[optB88-vdW] W2MoSi6 [Fmmm, orthorhombic], neutral silicon-site vacancy (next to 3 Mo, 5 Si and 2 W), 27-atom host supercell: D(E) averaged from about 0.4 eV below to about 0.4 eV above E_F = 0.353 states/eV per atom
[GFN1-xTB (tight binding)] Si5CGe4 [Imm2, orthorhombic]: calculated HOMO-LUMO gap = 0.000 eV
[DFT (PBEsol)] TiMoSi2 [P21/m, monoclinic], (110) face, film 9.2 angstroms in thickness: surface energy = 2.2 J/m²
[PET-OMat-S (machine-learned potential)] Be2MnCo [Fm-3m, cubic], ruthenium atom occupying a cobalt lattice site, 1 of 8 replaced: ΔE_sub = 0.2 eV
[PET-MAD-S 1.6 (machine-learned potential)] Pd2GeSi [Pmc21]: polycrystalline shear modulus in the Voigt-Reuss-Hill approximation = 56.86 GPa, E_VRH = 149.3 GPa, largest normal-mode wavenumber at the simulation cell's Brillouin-zone center = 333.9 cm-1
[DFT-LDA] MnP2SnSe4S2, sheet: E_vac − E_VBM = 5.0 eV
[SevenNet-0 (machine-learned potential)] Pd3IrCo6 [Pm, monoclinic]: polycrystalline shear modulus in the Voigt-Reuss-Hill approximation = 61.26 GPa, E_VRH = 164.0 GPa, largest normal-mode wavenumber at the simulation cell's Brillouin-zone center = 271.4 cm-1, excess enthalpy over a mechanical mixture of R-3m Ir2Co3 and R-3m Pd2Co3 = 14.40 meV atom⁻¹
[DFT (PBE)] Al2InGaTe4 [I222]: largest normal-mode wavenumber at the simulation cell's Brillouin-zone center = 300.9 cm-1